- AsP (space group R-3m): r²SCAN+D3(BJ) density of states within about 0.2 eV of the Fermi level 0.101 states/eV per atom
- Cu4Ni4Pd (space group I4/mmm), (100)-oriented surface, 7.6-Å-thick slab: HISS density of states within about 0.2 eV of the Fermi level 0.262 states/eV per atom, spin polarisation near the Fermi level -3.68 %, largest spin moment on one atom 1.059 μB
- AlCuIrZr (space group F-43m), (110)-oriented surface, 8.9-Å-thick slab: HSE06 density of states within about 0.2 eV of the Fermi level 0.401 states/eV per atom
- AsSc5Se4 (space group Immm): MGGAC density of states within about 0.2 eV of the Fermi level 0.486 states/eV per atom
- tetragonal rutile vanadium dioxide, (101)-oriented surface, 7.2-Å-thick slab: r2SCAN density of states within about 0.2 eV of the Fermi level 0.214 states/eV per atom, spin polarisation near the Fermi level 100 %, largest spin moment on one atom 1.472 μB
- YbGa2Al2 (space group I4/mmm): r²SCAN+SOC density of states within about 0.2 eV of the Fermi level 0.858 states/eV per atom
- HfSi2Ta2Zr (space group I4mm), (100)-oriented surface, 9.5-Å-thick slab: BEEF-vdW density of states within about 0.2 eV of the Fermi level 0.876 states/eV per atom
- LaIn, (110) film, about 14 Å thick, with Ag for the outermost In: r2SCAN density of states within about 0.2 eV of the Fermi level 0.624 states/eV per atom
- MgLaPdAg (space group R3m): HSE06 density of states within about 0.2 eV of the Fermi level 0.415 states/eV per atom, mean Fermi velocity 6.409 10⁵ m/s
- Hf4MnFe3 (space group P4/mmm): LDA density of states within about 0.2 eV of the Fermi level 0.600 states/eV per atom, spin polarisation near the Fermi level -16.49 %, largest spin moment on one atom 0.262 μB
- Pu2Rh9Ta (space group P-3m1), (0001)-oriented surface, 6.8-Å-thick slab: LDA density of states within about 0.2 eV of the Fermi level 2.750 states/eV per atom
- Bi4Pt2Rh (space group C2/m), (001)-oriented surface, 12.1-Å-thick slab: r²SCAN+D3(BJ)-ATM density of states within about 0.2 eV of the Fermi level 0.547 states/eV per atom
- LiYCu2P2, (10-10) film, about 14 Å thick: r2SCAN density of states within about 0.2 eV of the Fermi level 0.097 states/eV per atom
- Pt5Sc2Zn (space group Pbam), (100)-oriented surface, 8.3-Å-thick slab: HSE06 density of states within about 0.2 eV of the Fermi level 0.273 states/eV per atom
- S2Sc6Se3Si (space group C2/m), (010)-oriented surface, 16.8-Å-thick slab: HSEsol density of states within about 0.2 eV of the Fermi level 0.409 states/eV per atom
- Hf2Zr3C2N3 (space group I4/mmm): HSE12s density of states within about 0.2 eV of the Fermi level 0.206 states/eV per atom